Computed values

* ordered W0.25Mo0.75Te2 in Imm2, No. 44, (010)-plane biaxial strain: -1.5%: evGW@r2SCAN calculated VBM–CBM gap 1.05 eV
* Nb4Pt in Fmmm: GGA-PBEsol (remark: without LO-TO splitting) highest-frequency Γ mode without LO–TO splitting 213 cm^-1
* orthorhombic palladium monosilicide, (001) plane strained biaxially by -3%, remaining dimensions unchanged: GGA-PBEsol lowest zone-center optical phonon frequency (negative if imaginary) 111.5 cm^-1
* Ga2AlP3 in P3m1, No. 156, fixed Ga2AlAs3 cell: HSE06 calculated E_g^dir 1.848 eV